{"compound": "CaBiO2I", "space_group": "Cmcm", "method": "SevenNet-l3i5 (machine-learned potential)", "E_form [eV per atom]": -1.9}
{"compound": "V3Se2S2", "space_group": "Cm", "method": "MACE-MPA-0 (machine-learned potential)", "E_form [eV per atom]": -0.8}
{"compound": "ordered Cs0.75Rb0.25Hg", "space_group": "P1", "method": "DFT-HSE06", "E_form [eV per atom]": -0.2}
{"compound": "Ca5Ga", "space_group": "P4/mmm", "method": "DFT-r2SCAN", "E_form [eV per atom]": -0.2}
{"compound": "Sc2Ti2Ni7Pd5", "space_group": "I-42m", "method": "MACE-MPA-0 (machine-learned potential)", "E_form [eV per atom]": -0.5}
{"compound": "Ta2Nb2SeS11", "space_group": "Pm", "method": "PET-OMat-S (machine-learned potential)", "remark": "doubtful: it includes the strain energy of another functional's geometry", "E_form [eV per atom]": -0.8}
{"compound": "Ag2SeS3", "space_group": "Cc", "method": "DFT-PBEsol", "E_form [eV per atom]": 0.0}
{"compound": "Ru2IrSi3", "space_group": "P4/mmm", "method": "DFT (LDA)", "remark": "doubtful: it includes the strain energy of another functional's geometry", "E_form [eV per atom]": -0.6}
{"compound": "ZrGeSSe3", "space_group": "Cmc21", "method": "rVV10", "E_form [eV per atom]": -0.8}
{"compound": "Ti3Pt4Si4", "space_group": "Immm", "method": "DFT-r2SCAN", "E_form [eV per atom]": -0.9}
{"compound": "In5PAs4", "space_group": "I4/mmm", "method": "PET-MAD-S 1.6 (machine-learned potential)", "E_form [eV per atom]": -0.1}
{"compound": "RuRhCo2Ni", "space_group": "Cm", "method": "PET-OMat-S (machine-learned potential)", "E_form [eV per atom]": 0.1}
{"compound": "Cs2HgSnTe4", "space_group": "I-42m", "method": "PET-OMat-S (machine-learned potential)", "E_form [eV per atom]": -0.6}
{"compound": "LiBa5Nb4O15", "space_group": "R-3m", "method": "DFT-PBEsol", "E_form [eV per atom]": -3.0}
{"compound": "ScAsTe", "space_group": "Pnma", "method": "DFT (LDA)", "remark": "doubtful: it includes the strain energy of another functional's geometry", "E_form [eV per atom]": -1.1}
{"compound": "FeCo4Ni7", "space_group": "P-1", "method": "DFT-HSE06", "remark": "doubtful: it includes the strain energy of another functional's geometry", "E_form [eV per atom]": -0.1}
{"compound": "Zr2Pt2GaBi", "space_group": "I-42d", "method": "DFT-PBEsol", "E_form [eV per atom]": -0.9}
{"compound": "LiMgH3", "space_group": "R-3", "method": "DFT-PBEsol", "E_form [eV per atom]": -0.3}
{"compound": "Ba4Ru3O10", "space_group": "Cmce", "method": "DFT-HSE06", "remark": "doubtful: it includes the strain energy of another functional's geometry", "E_form [eV per atom]": -2.0}
{"compound": "ordered Co3Si1.5Ge0.5", "space_group": "Cm", "method": "DFT-PBEsol", "E_form [eV per atom]": -0.4}
{"compound": "Pd7SnP2", "space_group": "Fmmm", "method": "DFT-HSE06", "remark": "doubtful: it includes the strain energy of another functional's geometry", "E_form [eV per atom]": -0.7}
{"compound": "La3W2N6", "space_group": "I4/mmm", "method": "rev-vdW-DF2", "remark": "doubtful: it includes the strain energy of another functional's geometry", "E_form [eV per atom]": -1.4}
{"compound": "HfTi2Te6", "space_group": "P-31m", "system": "2D form, layer count 1", "method": "r2SCAN+D3(BJ)", "E_form [eV per atom]": -0.8}
{"compound": "Ga5AlP2As4", "space_group": "Cm", "method": "DFT-HSE06", "remark": "doubtful: it includes the strain energy of another functional's geometry", "E_form [eV per atom]": -0.5}